With r²SCAN, we obtain for NaIn2GaI4 (space group No. 10) (+1.5% [001] uniaxial strain, lateral dimensions fixed) an avg. NN distance rNN of 3.341 Å, a shortest In nearest-neighbour distance of 3.472 Å and a longest In bond length in the first coordination shell of 3.532 Å. Calculations on CsKAg2ZrS4 (space group No. 3) ((010) in-plane biaxial strain of +2.4%, no out-of-plane cell relaxation) with r²SCAN yield an avg. NN distance rNN of 2.720 Å, a shortest S nearest-neighbour distance of 2.425 Å and a longest S bond length in the first coordination shell of 2.637 Å. With GGA-PBEsol, we obtain for TaZr3CN3 (space group Pmm2) (on the lattice of HfZr3CN3) an avg. NN distance rNN of 2.259 Å and an average Ta-site bond length (6 nearest neighbors) of 2.258 Å. With r²SCAN, we obtain for Sc2In2AlN5 (space group R3m) (on the lattice of Sc2Ga2AlN5) an avg. NN distance rNN of 2.126 Å and an average In-site bond length (6 nearest neighbors) of 2.212 Å. With r²SCAN, we obtain for ZnGeO3 (zinc metagermanate) (space group No. 2) (in the unit cell of ZnTiO3) an avg. NN distance rNN of 1.815 Å and an average Ge-site bond length (5 nearest neighbors) of 1.877 Å. With r²SCAN, we obtain for Ca2Y2AgAuSe2Te4 (space group No. 38) (in the unit cell of Sr2Y2AgAuSe2Te4) an avg. NN distance rNN of 2.828 Å and an average Ca-site bond length (2 nearest neighbors) of 3.073 Å. Calculations on Ti3Rh (space group No. 223) (in the unit cell of Ti3Au) with r²SCAN yield an avg. NN distance rNN of 2.617 Å and an average Rh-site bond length (12 nearest neighbors) of 2.843 Å. Calculations on Ca3PN3 (space group No. 123) (in the unit cell of Ca3BN3) with r²SCAN yield an avg. NN distance rNN of 1.996 Å and an average P-site bond length (2 nearest neighbors) of 1.601 Å. Calculations on YLaSi2 (space group No. 26) (in the unit cell of CaLaSi2) with r²SCAN yield an avg. NN distance rNN of 2.809 Å and an average Y-site bond length (7 nearest neighbors) of 3.155 Å. Calculations on Ba2CdB2O6 (space group No. 12) (+3% [010] uniaxial strain, lateral dimensions fixed) with r²SCAN yield an avg. NN distance rNN of 1.721 Å, a shortest Ba nearest-neighbour distance of 2.762 Å and a longest Ba bond length in the first coordination shell of 2.923 Å. Calculations on ZrTiAg (space group No. 107) (+2% [100] uniaxial strain, lateral dimensions fixed) with r²SCAN yield an avg. NN distance rNN of 2.884 Å, a shortest Ti nearest-neighbour distance of 2.840 Å and a longest Ti bond length in the first coordination shell of 3.187 Å. Calculations on SnBr2 (tin dibromide) (space group No. 12) (in the unit cell of SnCl2) with r2SCAN+rVV10 yield an avg. NN distance rNN of 2.840 Å and an average distance from the Br site to the atoms in its nearest-neighbour shell of 2.898 Å. With r²SCAN, we obtain for Ge3Si2C (space group No. 156) ((10-10) in-plane biaxial strain of +1%, no out-of-plane cell relaxation) an avg. NN distance rNN of 2.171 Å, a shortest Si nearest-neighbour distance of 1.898 Å and a longest Si bond length in the first coordination shell of 2.426 Å. With HSE, we obtain for zircon lutetium vanadate ((001) in-plane biaxial strain of +2.4%, no out-of-plane cell relaxation) an avg. NN distance rNN of 1.809 Å, a shortest Lu nearest-neighbour distance of 2.337 Å and a longest Lu bond length in the first coordination shell of 2.409 Å. Calculations on Ti2NiB2 (space group P4/mbm) (on the lattice of Ti2RuB2) with r²SCAN yield an avg. NN distance rNN of 2.120 Å and an average Ni-site bond length (12 nearest neighbors) of 2.577 Å. Calculations on MoZn3 (space group No. 25) (in the unit cell of MoPd3) with r²SCAN yield an avg. NN distance rNN of 2.688 Å and an average Zn-site bond length (12 nearest neighbors) of 2.768 Å.